DFT results

rhodium aluminide [Pm-3m], freestanding 0.63 nm (110) film, slab of 3 atomic layers, ordered N adlayer (8 atoms/nm²) on the top surface, 300 K, transport along [001] by RPBE on rescaled r2SCAN geometries (remark: not checked against measurements; functionals differ widely on its moments) -> ballistic conductance per unit width G/W 6.82 G₀/nm, ballistic electrical conductance divided by cross-section area 0.825 ×10¹⁵ S/m², ballistic conductance per unit area relative to bulk 1.72, fraction of bulk conductivity at the same constant scattering time 1.05, G_bal/G_bal,clean along the same crystal direction 1.04
scandium trialuminide [Pm-3m], freestanding 3.03 nm (110) film, 21-atomic-layer slab, Al termination on both surfaces, 300 K, current ∥ [1-10] by RPBE on rescaled r2SCAN geometries (remark: not checked against measurements) -> ballistic conductance per unit width G/W 17.9 G₀/nm, ballistic electrical conductance divided by cross-section area 0.451 ×10¹⁵ S/m², ballistic conductance per unit area relative to bulk 0.804, fraction of bulk conductivity at the same constant scattering time 0.575
molybdenum disilicide [I4/mmm], freestanding 0.59 nm (101) film, 6 atomic planes, both sides ending in Si 0.99 Å above the adjacent Mo plane as cut, ordered Cl overlayer adsorbed on the upper side at 7.4 atoms nm⁻², current in the [1-1-1] direction at 300 K by RPBE on rescaled r2SCAN geometries (remark: not checked against measurements; the adsorbed atoms are so close that they probably repel and overlap) -> ballistic conductance per unit width for a Fermi level shift of -0.2 eV 2.27 G₀/nm, ballistic conductance per unit width for a Fermi level shift of -0.1 eV 2.55 G₀/nm, ballistic conductance per unit width for a Fermi level shift of +0.1 eV 2.63 G₀/nm, ballistic conductance per unit width for a Fermi level shift of +0.2 eV 2.28 G₀/nm
NiSi [Pnma], free-standing 0.67 nm thick (010) film, 4 atomic layers, 300 K, current along [001] by RPBE on rescaled r2SCAN geometries (remark: not checked against measurements) -> ballistic conductance per unit width for a Fermi level shift of -0.2 eV 4.21 G₀/nm, ballistic conductance per unit width for a Fermi level shift of -0.1 eV 3.71 G₀/nm, ballistic conductance per unit width for a Fermi level shift of +0.1 eV 4.24 G₀/nm, ballistic conductance per unit width for a Fermi level shift of +0.2 eV 4.47 G₀/nm
rhodium silicide [Pnma], freestanding 0.64 nm (001) film, 8 atomic planes, Si termination top and bottom, bulk-truncated d_12(Si–Rh) = 0.93 Å, 300 K, I ∥ [100] by RPBE on rescaled r2SCAN geometries (remark: not checked against measurements) -> ballistic conductance per unit width G/W 2.66 G₀/nm, ballistic electrical conductance divided by cross-section area 0.320 ×10¹⁵ S/m², ballistic conductance per unit area relative to bulk 2.77, fraction of bulk conductivity at the same constant scattering time 4.70
nickel monoaluminide [Pm-3m], freestanding 0.74 nm (111) film, 9-atomic-layer slab, Al termination on both surfaces, ordered Cl overlayer adsorbed on the upper one at a coverage of 7.1 atoms/nm², 300 K, current ∥ [1-21] by r2SCAN (remark: not checked against measurements) -> ballistic conductance per unit width G/W 8.34 G₀/nm, ballistic electrical conductance divided by cross-section area 0.869 ×10¹⁵ S/m², ballistic conductance per unit area relative to bulk 0.830, fraction of bulk conductivity at the same constant scattering time 0.776, G_bal/G_bal,clean along the same crystal direction 0.919
TaN [P-6m2], free-standing 1.27 nm thick (10-10) film, 10 atomic layers, unlike faces with the top one Ta-terminated, 300 K, current along [0001] by r2SCAN (remark: not checked against measurements; a slightly lower magnetic state may exist) -> ballistic conductance per unit width G/W 5.85 G₀/nm, ballistic electrical conductance divided by cross-section area 0.356 ×10¹⁵ S/m², ballistic conductance per unit area relative to bulk 15.1, fraction of bulk conductivity at the same constant scattering time 13.9
silver [Fm-3m], freestanding 1.23 nm (100) film, 6 monolayers, 300 K, transport along [001] by r2SCAN (remark: not checked against measurements) -> ballistic conductance per unit width for a Fermi level shift of -0.2 eV 12.7 G₀/nm, ballistic conductance per unit width for a Fermi level shift of -0.1 eV 12.6 G₀/nm, ballistic conductance per unit width for a Fermi level shift of +0.1 eV 12.7 G₀/nm, ballistic conductance per unit width for a Fermi level shift of +0.2 eV 13.3 G₀/nm
CoSi2 [Fm-3m], free-standing 3.07 nm thick (111) film, 30 atomic layers, both faces Si-terminated and cut 0.77 Å above the next Co layer, with 8.2 N atoms/nm² adsorbed in an ordered layer on the top face, 300 K, current along [10-1] by RPBE on rescaled r2SCAN geometries (remark: not checked against measurements) -> ballistic conductance per unit width G/W 27.1 G₀/nm, ballistic electrical conductance divided by cross-section area 0.676 ×10¹⁵ S/m², ballistic conductance per unit area relative to bulk 0.863, fraction of bulk conductivity at the same constant scattering time 0.659, G_bal/G_bal,clean along the same crystal direction 0.922
ruthenium aluminide [Pm-3m], freestanding 1.9 nm (110) film, slab of 9 atomic layers, ordered O adlayer (7.9 atoms/nm²) on the top surface, 300 K, transport along [001] by r2SCAN (remark: not checked against measurements; magnetic here, unlike the bulk, perhaps spuriously; functionals differ widely on its moments) -> ballistic conductance per unit width for a Fermi level shift of -0.2 eV 28.2 G₀/nm, ballistic conductance per unit width for a Fermi level shift of -0.1 eV 27.4 G₀/nm, ballistic conductance per unit width for a Fermi level shift of +0.1 eV 25.9 G₀/nm, ballistic conductance per unit width for a Fermi level shift of +0.2 eV 23.3 G₀/nm
IrAl [Pm-3m], freestanding 1.48 nm (110) film, 7 monolayers, 300 K, transport along [1-10] by PBEsol + non-self-consistent spin-orbit coupling on rescaled r2SCAN geometries (remark: not checked against measurements) -> ballistic conductance per unit width G/W 5.47 G₀/nm, ballistic electrical conductance divided by cross-section area 0.286 ×10¹⁵ S/m², ballistic conductance per unit area relative to bulk 0.933, fraction of bulk conductivity at the same constant scattering time 0.833
titanium disilicide [Fddd], freestanding 0.85 nm (001) film, 4-atomic-layer slab, current in the [100] direction at 300 K, axes chosen so that a < b < c by r2SCAN (remark: not checked against measurements) -> ballistic conductance per unit width G/W 6.59 G₀/nm, ballistic electrical conductance divided by cross-section area 0.599 ×10¹⁵ S/m², ballistic conductance per unit area relative to bulk 0.895, fraction of bulk conductivity at the same constant scattering time 0.548
copper [Fm-3m], freestanding 3.1 nm (111) film, slab of 15 atomic layers, ordered H adlayer (9 atoms/nm²) on the top surface, 300 K, transport along [10-1] by PBEsol on rescaled r2SCAN geometries (remark: not checked against measurements) -> ballistic conductance per unit width G/W 33.0 G₀/nm, ballistic electrical conductance divided by cross-section area 0.828 ×10¹⁵ S/m², ballistic conductance per unit area relative to bulk 0.700, fraction of bulk conductivity at the same constant scattering time 0.531, G_bal/G_bal,clean along the same crystal direction 0.705
tungsten [Im-3m], freestanding 2.24 nm (110) film, 10 monolayers, 300 K, transport along [1-1-1] by RPBE on rescaled r2SCAN geometries (remark: not checked against measurements) -> ballistic conductance per unit width for a Fermi level shift of -0.2 eV 26.7 G₀/nm, ballistic conductance per unit width for a Fermi level shift of -0.1 eV 27.0 G₀/nm, ballistic conductance per unit width for a Fermi level shift of +0.1 eV 30.8 G₀/nm, ballistic conductance per unit width for a Fermi level shift of +0.2 eV 33.7 G₀/nm
Ir [Fm-3m], free-standing 1.11 nm thick (111) film, 5 atomic layers, 300 K, current along [1-21] by PBEsol on rescaled r2SCAN geometries (remark: not checked against measurements) -> ballistic conductance per unit width G/W 25.5 G₀/nm, ballistic electrical conductance divided by cross-section area 1.79 ×10¹⁵ S/m², ballistic conductance per unit area relative to bulk 0.882, fraction of bulk conductivity at the same constant scattering time 0.738
NbAs [I41md], free-standing 0.68 nm thick (112) film, 6 atomic layers, unlike faces with the top one Nb-terminated, 300 K, current along [1-10] by PBEsol on rescaled r2SCAN geometries (remark: not checked against measurements; functionals differ widely on its moments) -> ballistic conductance per unit width for a Fermi level shift of -0.2 eV 1.96 G₀/nm, ballistic conductance per unit width for a Fermi level shift of -0.1 eV 2.89 G₀/nm, ballistic conductance per unit width for a Fermi level shift of +0.1 eV 3.52 G₀/nm, ballistic conductance per unit width for a Fermi level shift of +0.2 eV 2.68 G₀/nm